Calculations on the recoil ejection of F from the surface of HF-modified H-Si(111) (originally one H on each top Si, 5.2 HF/nm² added) (8.741 eV primary knock-on atom F in the topmost position, 1 F–Si bond to the slab, directed along the normal toward vacuum, 1.15 nm² cell, 0 K, one simulation) with r²SCAN molecular dynamics yield a rise in potential energy 71.68 fs into the simulation of 6.49 eV.
With r²SCAN on r²SCAN+rVV10 geometries, we obtain for a surface O atom (bonded to H and Ge, and to Al of the adsorbate; level with the adsorbate-free surface's top heavy atom) beside the adsorbed product of the step O-H* + AlCl3 → O-AlCl2* + HCl on OH/H-terminated Ge(100)-(2×1) (one of each per dimer, all OH on the same side of the dimer row) (at a coverage of 0.78/nm²) (remark: the product may have lower forms) an O Bader charge (ground state) of -1.37 e and a QTAIM charge of O in the presence of the core hole, including the hole's charge of -0.85 e.
Calculations on a short-circuited TiN(111)/Hf0.5Zr0.5O2(001)/TiN(111) capacitor with a polar Pca2_1 film and Ti-terminated electrodes (single-domain ordered alloy with 8 cation layers, abrupt contacts to rock-salt TiN strained to the film's lattice, zero of polarization at cubic fluorite, polarized toward the top contact, where 1/6 O is added per outermost cation) with TASK on r²SCAN+rVV10 geometries (remark: not checked against measurements; sensitive to spin) yield an Ez in the film (+z along the out-of-plane polarization) of -1.6 MV/cm.
With PBE0-D3(BJ)/SMD//B3LYP-D4 with 12 explicit outer waters, we obtain for the ionization of the monoanion [Te(C4H3O6)(OH)4]⁻ to the dianion [Te(C4H2O6)(OH)4]²⁻ and H⁺ in aqueous media (ligand, in any protonation state: L-tartrate) (remark: the same calculation in ωB97M-V/SMD missed its lab check; the method's mean absolute error on like measurements is 2.2 log units) an acid ionization constant (pK_a) at 25 °C of 0.8.
With r²SCAN molecular dynamics, we obtain for one impact of a neutral 50 eV Ar atom on β-Si3N4(0001) with NH2 and NH coverages of 6.0 and 6.0 nm⁻² (incident along the normal, on a line that passes 1.55 Å from H 0.1 Å above the top and 0.40 Å from H 0.8 Å below the top, slab at 0 K, depths below the host's highest atom, negative above it) (remark: one trajectory, not a mean) a rise in potential energy 0.8 fs into the simulation of -0.03 eV, a rise in potential energy 5 fs into the simulation of 0.08 eV, a rise in potential energy 9.2 fs into the simulation of 0.73 eV, a rise in potential energy 13.4 fs into the simulation of 3.26 eV, a rise in potential energy 17.7 fs into the simulation of 10.19 eV and a rise in potential energy 20.3 fs into the simulation of 15.39 eV.
Calculations on the (V_O + Lu_Hf) complex in monoclinic hafnia [No. 14] (charge 0, spin 1/2, on the O site with 3 Hf at a mean 2.08 Å, about C1 symmetry, nucleus: Hf with 6 O at 2.04 to 2.23 Å, 3.44 Å from the atom with the most spin) with DD-PBE0 on HSE06 geometries (remark: hardly checked against measurements for such a metal; the orbital term is left out, and may be large; the isotropic part lacks core polarization) yield an isotropic hyperfine coupling constant of ¹⁷⁷Hf of 82.3 MHz and a ¹⁷⁷Hf dipolar HFC A_dip (A∥ = A_iso + 2A_dip) of 10.2 MHz.
Calculations on the removal of one surface atom as CO2(g) on diamond(100)-(2×1), with one H on each dimer atom, after adsorbing 15.8 O per nm² (1.01 nm² surface cell) with HSE06//r²SCAN+rVV10 (remark: not checked against measurements; an upper bound) yield a ΔE_removal at the most favorable site found, with any ligands drawn from the surface of 2.97 eV.
With HSE06 on r²SCAN geometries, we obtain for an O atom (bonded to 3 Ga at 1.83 to 1.91 Å) in amorphous Ga2O3 (defect-free, quenched sample 7) (remark: such values missed their lab check; a learned potential made the glass) a C_Q(¹⁷O) of 5.21 MHz.
With dielectric-dependent r²SCAN hybrid on r²SCAN geometries, we obtain for Te on P's site at the P core of the 90° Shockley partial in InP (indium phosphide) [No. 216] (Burgers vector 1/6⟨112⟩, line along ⟨110⟩, glide plane (111), core structure: glide set, with the double-period reconstruction, one defect per 16.7 Å of line) (remark: the same calculation in r2SCAN missed its lab check in Si; only the best place tried, as it's hardly bound or is repelled; includes the potential of a charged line, which depends on the cell) a defect–dislocation binding energy for q = +1, positive for attraction of -0.01 eV.
With DD-r²SCAN, we obtain for the point defect Al_Ge in quartz-type germania (N↑ − N↓ equivalent to 2 μB at q = +1 and 1 μB at q = 0, higher-lying local minimum at q = 0) (remark: the carrier changes its orbital on the way; such barriers missed their lab check, and real ones can be far lower) a ΔEb for h⁺ capture (Marcus), initial charge state 0 of 0.02 eV.
Calculations on the gas-phase oxidative-addition pathway from Ru(CH2CHCH2)2 + H2O to RuH(CH2CHCH2)2(OH) with ωB97X-D3(BJ) yield a molar reaction entropy ΔrS at T = 298 K and p = 1 bar of -155.8 J/(mol K) and a ZPE contribution to the enthalpy of reaction of 11.8 kJ/mol.
Calculations on wurtzite AlN with Li on 8.33% of the cation sites and Ti on 16.7% of the cation sites (stress-free, one quasi-random Al36Ti8Li4N48 cell, uniform polarization reversal through the layered hexagonal structure) with DFT-PBEsol (remark: not checked against measurements) yield an energy barrier to polarisation reversal, ΔEb of 63.8 meV per formula unit, an energy difference between the reversed and initial states at fixed dopant positions of -2.3 meV per formula unit and a switched charge density along c divided by two (Ps) of 127.2 μC/cm2.